Calculated properties

A (100)-oriented surface of Hf1 O4 Zn2 (space group P4122, no. 91) (another cut) was studied in r²SCAN, where its surface energy equals 1.53 J/m2.

Within r2SCAN+rVV10, TlBiTe2 (space group R-3m) is found to have a density of 8.00 g/cm³, an energy above competing phases of -36 meV/atom and a cohesive energy of 2.82 eV/atom. As measured, it has a density of 8.06 g/cm³.

Within r²SCAN, Ni2V4O9 (space group P-3c1) is found to have a largest atomic moment of 1.53 μB, a magnetisation of 0.16 T and a lead of parallel spins over the best other order of -49 meV per magnetic atom.

A (001)-oriented surface of melilite-type Ba2CdGe2O7 was studied in band alignment in G0W0 (on r2SCAN's bands) (remark: about 2.7 eV less on a face of like energy; a learned potential puts a cut that couldn't be used 0.10 J/m² lower), where its barrier for electrons from CdTe by G0W0 at the most stable face equals 4.73 eV.

Nb6 Pd7 (space group R-3m, no. 166) (no spin) was studied in r²SCAN, where its density equals 10.16 g/cm³, its cohesive energy equals 5.33 eV/atom and its states at Fermi level equals 1.111 per eV per atom.

Within r2SCAN+rVV10, a (100)-oriented surface of N4 Ti3 Y1 (space group Pm-3m, no. 221) is found to have a surface energy of 1.14 J/m2.

Ag2 Ga2 Hf1 Zr1 (space group P-6m2, no. 187) was studied in r²SCAN, where its volume equals 18.0 Å³/atom.

La3 Pt8 Sr1 (space group R3m, no. 160) was studied in r²SCAN, where its bulk modulus equals 150 GPa.

Sr3GeN3 (space group R-3) was studied in r²SCAN, where its computed band gap equals 0.43 eV.

Interstitial F in Cu13Ge2 (space group P-1) was studied in r²SCAN, where its binding energy of one added F atom equals 0.63 eV, its volume that one added F atom takes up equals 16.1 Å³ and its change of the cell's net moment with one F atom added equals 0.00 μB.

As1 Cu1 O4 Pb1 (space group P-1, no. 2) was studied in r2SCAN+rVV10, where its depth of the self-trapped hole's level equals 0.91 eV and its hole self-trapping energy equals 0.401 eV.

Within r2SCAN+rVV10, As1 Rh3 Se7 (space group R3, no. 146) is found to have a net magnetic moment of 0.00 μB/atom.

Within r2SCAN+rVV10, Sc7Ge2Te2 (space group Imm2) is found to have a bulk modulus of 79 GPa.

MgBe2P2 (space group P-3m1) was studied in r²SCAN, where its volume equals 14.3 Å³/atom.

Within r²SCAN, a (110)-oriented surface of Ge1 Ni2 Sc1 (space group Fm-3m, no. 225) (no spin) is found to have a surface energy of 1.29 J/m2.

A (100)-oriented surface of Cu2 S2 Si1 Te2 Zn1 (space group C2, no. 5) was studied in the study of adsorption in HSE06 (starting from r2SCAN's structures) (remark: at this coverage), where its adsorption energy of H by HSE06 equals 0.88 eV.